DFT results

compound & symmetry & case & functional & remark & γ$_{surf}$ [J/m²] \\
\hline
ScAuCuGa & F-43m & (110) surface, 11.2 Å film & r²SCAN+SOC & doubtful: it includes the strain energy of another functional's geometry & 1.2 \\
Mo$_{6}$W$_{3}$Nb & P2$_{1}$/m & (010) face, 8.9 Å film & rev-vdW-DF2 & doubtful: it includes the strain energy of another functional's geometry & 3.3 \\
Mo$_{3}$Nb$_{2}$Si$_{10}$ & Fmmm & (010) face, 8.0 Å film & PET-OMat-S (machine-learned potential) & - & 2.0 \\
La$_{2}$SbTe$_{3}$ & P4/nmm & (100) face, 6.6 Å film & MACE-MPA-0 (machine-learned potential) & - & 0.7 \\
AuBa$_{3}$ & R-3m & (11-20) face, 13.8 Å film & DFT-PBEsol & - & 0.4 \\
InCu$_{3}$Se$_{4}$ & I-42m & (100) face, 5.6 Å film & DFT-r2SCAN & - & 0.8 \\
SnRuCa & P4/nmm & (100) face, 9.0 Å film & DFT-PBEsol & - & 1.3 \\
ordered Mg$_{0.4}$Cd$_{0.6}$Te & R3m & (11-20) face, 6.9 Å film & DFT-r2SCAN & - & 0.3 \\
SnTe$_{3}$ & P4/nmm & (100) face, 11.0 Å film & r²SCAN+SOC & doubtful: it includes the strain energy of another functional's geometry & 0.3 \\
ZnAgGd$_{2}$ & P4/mmm & (110) face, 10.1 Å film & PBEsol+U+SOC & doubtful: it includes the strain energy of another functional's geometry & 1.1 \\
NiScMg & P4/mmm & (110) face, 9.0 Å film & DFT (LDA) & doubtful: it includes the strain energy of another functional's geometry & 1.3 \\
Cu$_{5}$Ge & Cmmm & (100) face, 7.3 Å film & DFT-r2SCAN & - & 1.5 \\
RuSb & Pnma & (010) face, 3.8 Å film & DFT-HSE06 & doubtful: it includes the strain energy of another functional's geometry & 1.1 \\
Ag2HgGeSSe3 & Cm & (010) surface, 12.4 Å film & DFT-r2SCAN & - & 0.3 \\
TlNa$_{4}$I$_{5}$ & Immm & (010) face, 6.6 Å film & PET-MAD-S 1.6+D3(BJ) (machine-learned potential) & - & 0.2 \\
Zn$_{6}$CuPtBa$_{2}$ & R-3m & (10-10) face, 7.6 Å film & DFT-HSE06 & doubtful: it includes the strain energy of another functional's geometry & 0.8 \\
BeHgS2 & R3m & (11-20) surface, 5.6 Å film & r²SCAN+D4 & - & 0.3 \\
CuLa$_{3}$ & P4/mmm & (110) face, 7.7 Å film & r²SCAN+SOC & - & 0.8 \\
Y$_{6}$SbTe$_{3}$S$_{2}$ & C2/m & (010) face, 6.2 Å film & PET-MAD-S 1.6 (machine-learned potential) & - & 1.0 \\
CuRhTi & I4mm & (110) face, 11.1 Å film & vdW-DF3-opt2 & doubtful: it includes the strain energy of another functional's geometry & 2.1 \\
Bi$_{2}$Rh$_{2}$Y & Pmmn & (010) face, 7.1 Å film & DFT-HSE06 & doubtful: it includes the strain energy of another functional's geometry & 0.9 \\
ZnHgMg$_{2}$Te$_{4}$ & P3m1 & (11-20) face, 4.5 Å film & DFT-PBEsol & - & 0.2 \\
Al$_{3}$Ga$_{2}$AsSb$_{4}$ & Cm & (010) face, 6.4 Å film & sX-LDA & doubtful: it includes the strain energy of another functional's geometry & 0.8 \\
ZnAuPdSc & F-43m & (110) face, 6.8 Å film & DFT-PBEsol & - & 1.3 \\
Th$_{2}$N$_{2}$Se & P-3m1 & (11-20) face, 6.0 Å film & DFT-HSE06 & - & 1.2 \\
CuRuO$_{4}$ & P2$_{1}$/c & (010) face, 8.7 Å film & SevenNet-0 (machine-learned potential) & - & 0.4 \\
B$_{4}$PAs$_{2}$Sb & Cm & (010) face, 3.4 Å film & PET-MAD-S 1.6 (machine-learned potential) & - & 1.1 \\
Ti2NbCN2 & I4/mmm & (110) surface, 8.6 Å film & HSE12 & doubtful: it includes the strain energy of another functional's geometry & 1.5 \\
TiZrHf$_{2}$N$_{4}$ & R-3m & (11-20) face, 4.7 Å film & optPBE-vdW & doubtful: it includes the strain energy of another functional's geometry & 2.9 \\
Ba$_{2}$SiO$_{2}$S$_{2}$ & P2$_{1}$/m & (010) face, 9.1 Å film & DFT-PBEsol & - & 0.5 \\
Al$_{4}$InP$_{2}$As$_{3}$ & Imm2 & (100) face, 8.0 Å film & DFT-HSE06 & - & 0.8 \\
CdHg2ZnS4 & P3m1 & (11-20) surface, 10.1 Å film & MACE-MPA-0 (machine-learned potential) & - & 0.2 \\